First-principles data

We ran r²SCAN ΔSCF on HSE06 geometries on a Hf atom (bonded to 7 O at 2.00 to 2.80 Å; 4.0 Å from the defect's centre; 1.5 Å into the monoclinic HfO2 from the interface) at an O vacancy with added N (charge +3; 0.6 Å into the amorphous SiO2 from the interface) in a stack of interface model of monoclinic HfO2(001) on a-SiO2 (remark: atoms' shifts narrowly missed their lab check; one small model of the interface; includes a wider rearrangement of the stack; atoms move off their sites; the atoms were relaxed in a higher electronic state; the frozen core made Hf's shifts 21% too large in test molecules) and found that its Hf 4f BE shift vs. the mean BE inside defect-free m-HfO2 is 1.17 eV.
When the band of the rock of CH3 bonded to In (mixed with the motion of the slab's own bonds; 3 modes per cell) at the reacting site after the step O-SiMe3* + InMe3 → O-InMe2* + SiMe4 (earlier: SiMe3(NMe2) binds at O-H and loses NMe2 as HNMe2) on alpha-cristobalite SiO2 (101) surface carrying 4.9 × 10¹⁴ single silanols/cm² (1.6 nm² supercell) is calculated with r²SCAN+rVV10 (remark: such values missed their lab check in r2SCAN+rVV10; the product may have lower forms; less sure, as it couples to atoms that were held), the intensity-weighted mean harmonic frequency is 736 cm-1 and the harmonic band position after H → D exchange is 561 cm-1.
When a Mo atom (bonded to 6 C, and to 4 Mo of the surface) of intact adsorbed Mo(C6H6)2 on bare Mo(110) (coverage 0.89 per nm²) is calculated with r²SCAN+rVV10 (remark: partly dissociated, with a bond stretched by over 18%), the min. Mo-C bond distance is 2.12 Å, the largest bond length d(Mo–C) is 2.37 Å, the shortest bond length Mo-Mo (to the surface) is 2.53 Å, the longest bond length Mo-Mo (to the surface) is 2.93 Å and the height relative to the topmost heavy atom of the surface before adsorption is 2.0 Å.
We ran DFT-HSE06 on Ag incorporated on the Sn sublattice in rutile tin(IV) oxide (space group P4_2/mnm) (charge 0, spin 1/2, about C2h symmetry, nucleus: Ag with 6 O at 2.02 to 2.17 Å, part of the defect and with the most spin) and found that its Voronoi spin population of the atom is 0.339 electrons, its s-projected spin magnetization within the atom's PAW sphere is -0.004 electrons, its p-orbital spin population in the atom's PAW sphere is -0.006 electrons, its N_d↑ − N_d↓ in the atom's PAW sphere is 0.359 electrons and its f-electron spin density integrated over the atomic PAW sphere is -0.001 electrons.
When N-adsorbed Ru(10-10) (θ = 2.2 N/nm², initially adsorbate-free surface) (surface unit cell of 0.92 nm²) is calculated with RPBE//r²SCAN+rVV10 (remark: r2SCAN+rVV10 missed its lab check on level shifts; r2SCAN+rVV10's magnetism here may be an artefact), the work function is 4.87 eV and the work function change relative to the unmodified surface is 0.31 eV.
We ran r²SCAN+rVV10 on the initially bare bixbyite In2O3(111) surface at an adsorbed HBr coverage of 5.1 nm⁻² (surface unit cell of 1.78 nm²) (remark: a rebuilt layer, which a real surface needn't reach) and found that its E_vac(modified) − E_vac(unmodified), each relative to the potential deep in the slab is 0.86 eV.
When a free-standing [100] nanowire (d = 0.63 nm) of intermetallic Cu3Al (space group Pmmn) (transport along the wire at 300 K, repeat unit Al3Cu8 (11 atoms), axes chosen so that a is shorter than b) is calculated with PBEsol on rescaled r²SCAN geometries (remark: not checked against measurements), the ballistic electrical conductance for a chemical potential shift of -0.2 eV is 4.32 G₀, the ballistic electrical conductance for a chemical potential shift of -0.1 eV is 3.95 G₀, the ballistic electrical conductance for a chemical potential shift of +0.1 eV is 4.96 G₀ and the ballistic electrical conductance for a chemical potential shift of +0.2 eV is 5.10 G₀.
When the reaction Hf(CH3O)(MeCp)2(NH3)* → Hf(CH3O)(MeCp)2(NH2)* + H* on Hf/N-terminated HfN(100) is calculated with rev-vdW-DF2 (remark: this method puts whole depositions too far uphill), the surface reaction energy ΔE, each adsorbate in its own cell is -1.66 eV.
We ran DFT-PBEsol on randomly placed Ti atoms on Zr sites in ZrN (space group Fm-3m) (12.0 per 100 lattice sites, or 24% of the Zr sites) and found that its atomic RMSD from ideal lattice sites is 0.05 Å and its largest principal strain against the perfect crystal at equal volume, in any cell, uncertain by up to 2 points is 0.2 %.
When Mg-Ge co-doped wurtzite GaN with 25% Mg and 25% Ge on the cation sites (fully relaxed, one Ga24Mg12Ge12N48 SQS, lowest unconstrained polarization switching pathway found for 48 f.u.) is calculated with HSE06 on r²SCAN+rVV10 geometries (remark: not checked against measurements), the polarisation switching barrier is 98.4 meV per formula unit.
When Zn incorporated on the Ga sublattice neighboring a Li interstitial defect in beta-gallium sesquioxide (global-minimum configuration found for each charge state) is calculated with DD-r²SCAN (remark: not checked against measurements), the ε(2+/+) − E_v is 1.14 eV, the pressure coefficient of ε(+2/+1) − E_V is -21 meV/GPa and the pressure derivative of the (+2/+1) level depth below the conduction-band minimum is 66 meV/GPa.
We ran HSE06 on r²SCAN+rVV10 geometries on Mg-doped antipolar orthorhombic Pbca Hf0.5Zr0.5O2 with 3.12% Mg on the cation sites and 1.56% charge-compensating O vacancies on the O sites (polar-phase (001) in-plane lattice, ε_∥ = +3%, this phase in its lowest-energy epitaxial orientation, single quasirandom Zr16Hf15MgO63 supercell) (remark: not checked against measurements) and found that its HOMO offset relative to the polar Pca2_1 film, with levels aligned at the anions is -0.06 eV and its E_CBM − E_CBM(polar Pca21 film), aligned at the anions is 0.17 eV.
When Ga incorporated on the Hf sublattice neighboring W incorporated on the Hf sublattice in ordered Hf0.5Zr0.5O2 (space group Pc) (polar orthorhombic phase, Hf and Zr in alternate (001) planes, charge 0, spin 1/2, about C1 symmetry, nucleus: Zr with 7 O at 2.06 to 2.27 Å, 3.39 Å from the atom with the most spin) is calculated with PBEsol on HSE06 geometries (remark: not checked against measurements), the ⁹¹Zr nuclear quadrupole coupling constant (NQCC) is 30.9 MHz.
When a 2-atom Sb cluster on monolayer MoSe2 (lowest flat-lying form) is calculated with r²SCAN+rVV10, the minimum intra-cluster Sb-Sb bond length is 2.49 Å, the shortest adsorbate–Se(surface) distance is 3.63 Å, the total Bader charge of the cluster is 0.06 e, the Hirshfeld net spin population N↑ − N↓ of the cluster is 0.0 μB and the cluster–substrate binding energy excluding the relaxation of the detached cluster (positive = bound) is 0.36 eV.
We ran r²SCAN on HSE06 geometries on Al incorporated on the La sublattice neighboring Sr incorporated on the La sublattice in A-type lanthanum sesquioxide (charge 0, spin 1/2, about C1 symmetry, nucleus: La with 7 O at 2.35 to 2.76 Å, 2.75 Å from the atom with the most spin) (remark: a lower, rearranged state exists) and found that its Voronoi spin population of the atom is -0.007 electrons.
When one Xe atom in amorphous GeSe2 (at one cell's bottleneck, centred 2.04 Å from the nearest atom of the undisturbed glass, closest contact Xe to Se 3.29 Å, at the transition state) is calculated with r²SCAN+rVV10 (remark: a learned potential made the glass; the top is approximate, as no saddle converged), the highest harmonic frequency from the guest-only partial Hessian is 110 cm-1 and the 2nd highest harmonic frequency of the guest (host atoms fixed) is 70 cm-1.
We ran DD-PBE0 on HSE06 geometries on Mg on Hf's site next to Ta on Hf's site in HfO2 (space group Pca21) (charge -2, spin 1/2, about C1 symmetry, nucleus: Ta with 7 O at 1.94 to 2.40 Å, part of the defect and with the most spin) (remark: transition-metal guests' couplings missed their lab check; the electron may be partly the host's own; the orbital term is left out, and may be large; the isotropic part lacks core polarization) and found that its A_dip(¹⁸¹Ta) (A∥ = A_iso + 2A_dip) is -72.2 MHz.
When a near-interface V_Ga at Al2O3/In0.5Ga0.5As(110) (9.1 Å into In0.5Ga0.5As from interface 2, lower (110) face of In0.5Ga0.5As against Al2O3, site bonded to 4 As) is calculated with DFT-r2SCAN (remark: one site in one model; one charge is only metastable; the same calculation in HSE06 missed its lab check), the energy of the -2/-3 transition level relative to the valence-band edge of In0.5Ga0.5As is 0.35 eV.
When Ni-terminated δ-Ni2Si(100) with Rh substituted for one Si atom 3.1 Å below the surface (c > a > b cell setting) is calculated with r²SCAN+rVV10 on rescaled rev-vdW-DF2 geometries (remark: the same calculation in rev-vdW-DF2 missed its lab check on pure metals; a whole plane shifted sideways, so it may depend on the slab's size), the segregation energy relative to the equivalent site 3.5 Å below the surface (negative if this site is favored) is -0.07 eV.
When a Ga atom (with a share of the trapped electrons; neighbours O at 1.85, 1.89 and 1.96 Å; nearest metal In at 2.63 Å; 1.43 Å from the defect) at an O vacancy (charge 0; the missing O was bonded to 1 In and 2 Ga; nearest metals Ga at 1.4 Å, In at 1.9 Å, Ga at 2.2 Å, In at 3.6 Å and Ga at 3.7 Å) in amorphous In-Ga oxide (In:Ga = 1:1) is calculated with LAK on r²SCAN geometries (remark: such values missed their lab check; a learned potential made the glass), the ⁷¹Ga QCC (C_Q) is 24.4 MHz and the asymmetry parameter of the nuclear quadrupole interaction is 0.66.
When the second intermediate of Zr-O bond breaking in the aqueous etching of ZrO2 by H3PO4 (modeled with the Zr(OH)3-OZr(OH)3 cluster) (3 further explicit waters, etchant at 1 mol/L, a path on which the metal first binds the new group; at this point: with the bond whole and a new group other than water on the metal) is calculated with ωB97M-V/SMD//B3LYP-D4, the Zr–O(leaving group) Wiberg bond index is 0.46.
We ran ωB97M-V/SMD//B3LYP-D4 on aqueous-phase Si–H scission by OH⁻ in the Si(SiH3)3-H cluster model of Si (plus 2 explicit H2O, etchant conc. 1 M, proceeding associatively) (remark: this method missed its lab check) and found that its ΔG(separated reactants → reactant complex) at 25 °C is 30.8 kJ/mol, its activation free energy from the separated reactants to the first transition state (Si–O bond formation) at 25 °C is 37.8 kJ/mol, its Gibbs energy change from the separated reactants to the first intermediate (adduct) at 25 °C is 18.9 kJ/mol, its G(TS2) − G(separated reactants) for the Si–H bond-breaking step at 25 °C is 64.7 kJ/mol, its Gibbs free energy of the second intermediate (bond cleaved, new group on the central atom) relative to the separated reactants at 25 °C is 52.1 kJ/mol and its ΔG of the product complex vs. separated reactants (25 °C) is -51.2 kJ/mol.
When the gas-phase formation of InH2(CH3) and AlH2(CH3) from InH(CH3)2 and AlH3 via ligand exchange is calculated with ωB97X-D3(BJ), the 298 K reaction entropy at 1 bar is 20.7 J/(mol K) and the reaction zero-point energy change ΔE_ZPE is -0.3 kJ/mol.
When N-doped tetragonal PbTiO3 (N on the O site at a head-to-tail 90° (101) domain wall) (-1 charge state, defect on the (0.5, 0.5, 0) site of the nonpolar parent phase's unit cell, one defect for every 89 Å² of wall) is calculated with r²SCAN on r²SCAN+rVV10 geometries (remark: not checked against measurements; the periodic cell distorts the wall's potential step; uncorrected for its images' field, which can attract the wall; a lower bound), the E_a for domain-wall motion past the defect (overall, easy direction) is 0.109 eV and the ΔE_barrier for the DW to pass the defect, overall, harder direction is 0.118 eV.